| Formula | Space group | Method | Calculated density [g/cc] | avg. NN distance rNN [Å] | a-axis length [Å] | Lattice constant c [Å] | Ir-site bond length averaged over the 14 nearest neighbours [Å] |
|---|---|---|---|---|---|---|---|
| CaYIr2 | P4/mmm, tetragonal | r²SCAN | 10.80 | 2.926 | 3.384 | 6.891 | 3.144 |